formula  space group  case  theory  result
Hf2CuSb3  P-4m2, #115  (001) slab, Sb termination above Hf  r2SCAN meta-GGA  outer atoms move out from slab middle (Sb) -0.08 Å
Sc6CN2  C2/m, #12  (001) slab, Sc termination above N, Sc, Sc and C  r2SCAN meta-GGA  outer atoms move out from slab middle (Sc) -0.05 Å